Simulation summary

the Si_3≡Si• defect near the interface of SiO2 on Si-strained Si0.75Ge0.25(001) (0.8 Å into the Si0.75Ge0.25 from interface 2, total charge 0, reaction: Si• + HF → Si-F + H) was studied in RPBE (remark: one path at one site in one model; not checked against measurements), where its reaction energy from separated reactants to separated products equals 0.73 eV. a Si DB backed by three Si atoms near the Si(001)/HfO2 interface (0.6 Å into the Si from interface 1, the upper (001) face of Si against HfO2, total charge 0, reaction: Si• + HF → Si-F + H) was studied in RPBE (remark: one path at one site in one model; an end point may not be fully relaxed; not checked against measurements), where its reaction energy from separated reactants to separated products equals 0.95 eV.